DFT results

According to HSE, a Ga dangling bond (backed by three N) with added Br near the interface of SiO2 on the polar faces of GaN (0.7 Å into the GaN from interface 1, the Ga face, (0001), of GaN against SiO2) (remark: one site in one model; the passivant doesn't stay bonded at the defect; the defect moves or rebonds away from this site; this method missed its lab check) has an isotropic Ga-69 hyperfine coupling of the atom with the most spin (charge state -1) of 3641.0 MHz.